{"compound": "La2NiSi", "space_group": "Amm2", "method": "r2SCAN meta-GGA", "calculated band gap [eV]": 0.00}
{"compound": "Pb27Sn8ReTe36", "space_group": "Amm2", "method": "HSE06 hybrid DFT", "calculated band gap [eV]": 0.00}
{"compound": "Ca4Bi2O", "space_group": "I4/mmm", "method": "HSE06 hybrid DFT", "calculated band gap [eV]": 1.45}
{"compound": "CdInON", "space_group": "Pca2_1", "method": "HSE06 hybrid DFT", "calculated band gap [eV]": 0.68}
{"compound": "KBaBiWO6", "space_group": "F-43m", "method": "HSE06 hybrid DFT", "calculated band gap [eV]": 2.98}
{"compound": "stephanite (Ag5SbS4)", "method": "r²SCANh", "calculated band gap [eV]": 1.59, "expt.": "band gap 1.6 eV (stephanite)"}
{"compound": "LiAgGa", "space_group": "P63/mmc", "method": "r2SCAN meta-GGA", "calculated band gap [eV]": 0.00}
{"compound": "CuAlP2S6", "space_group": "R3", "method": "r2SCAN meta-GGA", "calculated band gap [eV]": 2.49}